compound  system  functional  remark  result
a-InGaZnO₄ obtained at a quenching rate of 270 K ps⁻¹  O atom (bonded to 3 In and 1 Zn at 2.09 to 2.19 Å), defect-free, quenched sample 7  r2SCAN with semicore states  such values missed their lab check; a learned potential made the glass  quadrupole coupling C_Q of ¹⁷O 1.20 MHz
a-In–Ga–Zn–O with cation ratio In:Ga:Zn = 5:1:6  O atom (bonded to 2 In and 2 Zn; 2.30 Å from the defect) at an O vacancy holding one H (charge -1; as H on metal; the missing O was bonded to 2 In and 2 Zn; nearest metals In at 1.6 Å, In at 1.9 Å, In at 2.5 Å, Zn at 2.5 Å and Zn at 2.8 Å)  HSE06 on r2SCAN geometries  such values missed their lab check; a learned potential made the glass; it may ionize in a larger cell; metals trap two of the electrons, and in HSE06 such forms are almost never as stable as charge +1; includes a lasting rearrangement of the glass  quadrupole coupling C_Q of ¹⁷O 3.30 MHz
a-In–Ga–Zn–O with cation ratio In:Ga:Zn = 2:1:1  O atom (bonded to 2 In and 1 Ga at 1.83 to 2.16 Å) (the lower in coupling of 2 such), defect-free, quenched sample 5  r2SCAN  such values missed their lab check; a learned potential made the glass  quadrupole coupling C_Q of ¹⁷O 5.05 MHz; field-gradient asymmetry η 0.56
a-In–Ga–Zn–O with cation ratio In:Ga:Zn = 1:4:1  O atom (bonded to 1 In, 1 Ga and 1 Zn; 3.07 Å from the defect) at an O vacancy holding one H (charge +1; as H on metal; the missing O was bonded to 3 Ga; nearest metals Ga at 1.8 Å, Ga at 2.0 Å, Ga at 2.1 Å, Ga at 2.8 Å and Ga at 3.4 Å)  r2SCAN  such values missed their lab check; a learned potential made the glass  quadrupole coupling C_Q of ¹⁷O 5.14 MHz; field-gradient asymmetry η 0.41
a-In–Ga–Zn–O with cation ratio In:Ga:Zn = 1:3:6  O atom (bonded to 1 Ga and 3 Zn; 3.06 Å from the defect) at interstitial H (charge -1; as H on metal; nearest metals Zn at 1.6 Å, Zn at 1.6 Å, In at 2.7 Å, Zn at 3.1 Å and Zn at 3.2 Å)  r2SCAN  such values missed their lab check; a learned potential made the glass; usually not the lowest form at this charge; includes a lasting rearrangement of the glass  quadrupole coupling C_Q of ¹⁷O 2.08 MHz; field-gradient asymmetry η 0.55
amorphous indium zinc oxide with an atomic In:Zn ratio of 2:1  O atom (bonded to 3 In and 1 Zn; 3.59 Å from the defect) at an O vacancy holding one H (charge +1; as H on metal; the missing O was bonded to 3 In and 1 Zn; nearest metals Zn at 2.2 Å, In at 2.2 Å, In at 2.3 Å, In at 2.3 Å and Zn at 3.4 Å)  r2SCAN  such values missed their lab check; a learned potential made the glass  quadrupole coupling C_Q of ¹⁷O 3.35 MHz; field-gradient asymmetry η 0.06
a-In–Ga–Zn–O with cation ratio In:Ga:Zn = 2:2:1  O atom (of a hydroxyl; neighbours Zn at 2.01 Å (which has 4 O), In at 2.14 Å (6 O), In at 2.54 Å (6 O); H at 0.981 Å; 0.98 Å from the defect) at interstitial H (charge -1; as a hydroxyl; nearest metals Zn at 2.5 Å, In at 2.7 Å, Zn at 2.7 Å, In at 3.0 Å and Ga at 3.1 Å)  HSE06 on r2SCAN geometries  such values missed their lab check; a learned potential made the glass; metals trap two of the electrons, and in HSE06 such forms are almost never as stable as charge +1  quadrupole coupling C_Q of ¹⁷O -5.80 MHz; field-gradient asymmetry η 0.45
a-In–Ga–Zn–O with cation ratio In:Ga:Zn = 3:1:2  O atom (bonded to 2 In and 1 Ga; 2.97 Å from the defect) at an O vacancy holding one H (charge +1; as H on metal; the missing O was bonded to 2 In and 1 Ga; nearest metals In at 2.0 Å, In at 2.4 Å, Ga at 2.4 Å, Ga at 3.2 Å and Zn at 3.5 Å)  LAK on r2SCAN geometries  such values missed their lab check; a learned potential made the glass  quadrupole coupling C_Q of ¹⁷O 5.85 MHz
amorphous In-Ga oxide (In:Ga = 2:1)  O atom (bonded to 1 In and 2 Ga; 2.60 Å from the defect) at interstitial H (charge +1; as a hydroxyl; nearest metals Ga at 2.5 Å, Ga at 2.6 Å, In at 2.7 Å, In at 2.8 Å and In at 2.9 Å)  LAK on r2SCAN geometries  such values missed their lab check; a learned potential made the glass  quadrupole coupling C_Q of ¹⁷O 4.19 MHz
amorphous In-Zn oxide (In:Zn = 5:1)  O atom (bonded to 3 In and 1 Zn; 3.67 Å from the defect) at interstitial H (charge +1; as a hydroxyl; nearest metals In at 2.4 Å, Zn at 2.5 Å, In at 2.6 Å, Zn at 2.9 Å and In at 3.2 Å)  LAK on r2SCAN geometries  such values missed their lab check; a learned potential made the glass  quadrupole coupling C_Q of ¹⁷O 2.51 MHz
a-In–Ga–Zn–O with cation ratio In:Ga:Zn = 1:3:2  O atom (bonded to 2 Ga and 1 Zn; 3.09 Å from the defect) at an O vacancy (charge 0; the missing O was bonded to 3 Ga; nearest metals Ga at 1.4 Å, Ga at 1.6 Å, Ga at 3.3 Å, Zn at 3.3 Å and Zn at 3.3 Å)  LAK on r2SCAN geometries  such values missed their lab check; a learned potential made the glass  quadrupole coupling C_Q of ¹⁷O 4.31 MHz
glassy In₂O₃  O atom (of a hydroxyl; neighbours In at 2.24 Å (which has 5 O), In at 2.31 Å (6 O), In at 2.44 Å (5 O); H at 0.972 Å; 0.97 Å from the defect) at interstitial H (charge -1; as a hydroxyl; nearest metals In at 2.6 Å, In at 2.7 Å, In at 2.7 Å, In at 3.2 Å and In at 3.2 Å)  r2SCAN  such values missed their lab check; a learned potential made the glass; it may ionize in a larger cell; metals trap two of the electrons, and in HSE06 such forms are almost never as stable as charge +1; includes a lasting rearrangement of the glass  quadrupole coupling C_Q of ¹⁷O -6.32 MHz; field-gradient asymmetry η 0.33
amorphous In-Ga oxide (In:Ga = 3:1)  O atom (bonded to 4 In; 3.90 Å from the defect) at interstitial H (charge -1; as a hydroxyl; nearest metals In at 2.6 Å, In at 2.6 Å, In at 2.7 Å, Ga at 2.8 Å and Ga at 2.9 Å)  LAK on r2SCAN geometries  such values missed their lab check; a learned potential made the glass; it may ionize in a larger cell; metals trap two of the electrons, and in HSE06 such forms are almost never as stable as charge +1  quadrupole coupling C_Q of ¹⁷O -2.81 MHz
amorphous indium zinc oxide with an atomic In:Zn ratio of 1:1  O atom (bonded to 1 In and 3 Zn at 1.98 to 2.14 Å), defect-free, quenched sample 2  HSE06 on r2SCAN geometries  such values missed their lab check; a learned potential made the glass  quadrupole coupling C_Q of ¹⁷O -2.22 MHz
a-In–Ga–Zn–O with cation ratio In:Ga:Zn = 1:1:4  O atom (bonded to 2 In, 1 Ga and 1 Zn; 3.07 Å from the defect) at interstitial H (charge -1; as a hydroxyl; nearest metals Ga at 2.5 Å, Zn at 2.7 Å, In at 2.8 Å, Ga at 3.4 Å and Zn at 3.6 Å)  HSE06 on r2SCAN geometries  such values missed their lab check; a learned potential made the glass; metals trap two of the electrons, and in HSE06 such forms are almost never as stable as charge +1; includes a lasting rearrangement of the glass; the sign means little, as η is near 1  quadrupole coupling C_Q of ¹⁷O 3.42 MHz
a-In–Ga–Zn–O with cation ratio In:Ga:Zn = 2:1:2  O atom (bonded to 1 In and 2 Zn; 3.55 Å from the defect) at an O vacancy (charge +2; the missing O was bonded to 2 In and 2 Zn; nearest metals In at 2.4 Å, Zn at 2.7 Å, In at 2.8 Å, Zn at 3.2 Å and In at 3.6 Å)  LAK on r2SCAN geometries  such values missed their lab check; a learned potential made the glass; includes a lasting rearrangement of the glass  quadrupole coupling C_Q of ¹⁷O 3.92 MHz